Computed values

Within HSE06, HfY3O [#221] is found to have an electronic density of states near the Fermi level (within about 0.2 eV) of 0.863 states/eV per atom.
Pt2IrTi3Si3 [#156] was studied in GGA-PBEsol (remark: doubtful: the average over energy may be far from the value at the Fermi level itself, and can even change the other way), where its electronic density of states near the Fermi level (within about 0.2 eV) equals 0.468 states/eV per atom.
Within LDA, In6AgNi2Pd [#6] is found to have an electronic density of states near the Fermi level (within about 0.2 eV) of 0.274 states/eV per atom.
Within GGA-PBEsol, RhNb8 [#69] is found to have an electronic density of states near the Fermi level (within about 0.2 eV) of 0.855 states/eV per atom, a polycrystalline shear modulus in the Voigt-Reuss-Hill approximation of 64.02 GPa, an isotropic Young's modulus in the Voigt–Reuss–Hill (VRH) scheme of 173.4 GPa, a Poisson's ratio (Voigt–Reuss–Hill average) of 0.354, a v_L (polycrystal) of 5.551 km/s and a S-wave velocity of the polycrystalline material of 2.639 km/s.
Within r²SCAN, NiPdGe2 [#99] is found to have an electronic density of states near the Fermi level (within about 0.2 eV) of 0.281 states/eV per atom and a mean magnitude of the group velocity on the Fermi surface of 6.687 10⁵ m/s.
Within HSE03, GaPt6Nb [#123] is found to have an electronic density of states near the Fermi level (within about 0.2 eV) of 0.163 states/eV per atom.
HfZrNb2N4 [P3m1] was studied in HSE06+D3(BJ), where its electronic density of states near the Fermi level (within about 0.2 eV) equals 0.223 states/eV per atom.
HfNiGa [P-62m] was studied in MVS, where its electronic density of states near the Fermi level (within about 0.2 eV) equals 0.266 states/eV per atom.
dipalladium silicide (Pd2Si) [#225] was studied in vdW-DF3-opt1, where its electronic density of states near the Fermi level (within about 0.2 eV) equals 0.591 states/eV per atom and its mean magnitude of the group velocity on the Fermi surface equals 5.603 10⁵ m/s.
Rb2Sc2Bi2S [I4/mmm] was studied in OFR2, where its electronic density of states near the Fermi level (within about 0.2 eV) equals 0.214 states/eV per atom.
Within r²SCAN, Ge3Sn4C3 [#160] (at a pressure of 2.5 GPa) is found to have an electronic density of states near the Fermi level (within about 0.2 eV) of 0.276 states/eV per atom.
α-molybdenum monoboride (-3% uniaxial strain parallel to [001]) was studied in r²SCAN, where its electronic density of states near the Fermi level (within about 0.2 eV) equals 0.312 states/eV per atom, its energy difference ΔE with respect to the unstrained lattice equals 14.95 meV atom⁻¹ and its uniaxial stress (+ tensile, − compressive) equals -15.66 GPa.